Calculated properties

Q: What does HSE06 give for P on Si's site with added H near the interface of HfO2/SiO2 on Si(001) (distance from interface 1 7.2 Å, within Si, upper (001) face adjoining SiO2) (remark: one site in one model; a metastable level; the passivant doesn't stay bonded at the defect; this method missed its lab check)?
A: The transition level above valence band of Si (+2/+1) is 0.42 eV and the transition level above valence band of Si (+1/0) is 0.18 eV.

Q: What does HSE06 give for a regular Si-Si bond with added Cl near the interface of Si4O5N2 on Si(001) (1.0 Å into the Si from interface 1) (remark: one site in one model; the passivant doesn't stay bonded at the defect; this method missed its lab check)?
A: The transition level above valence band of Si (+1/-1) is 0.61 eV.

Q: What does HISS give for an O vacancy with added 2 H near the interface of SiO2 on Si(001) (model 2) (1.4 Å into the amorphous SiO2 from interface 1) (remark: one site in one model; a metastable level in HSE06; the passivant doesn't stay bonded at the defect; the same calculation in HSE06 missed its lab check)?
A: The transition level above valence band of Si (+2/+1) is 0.81 eV.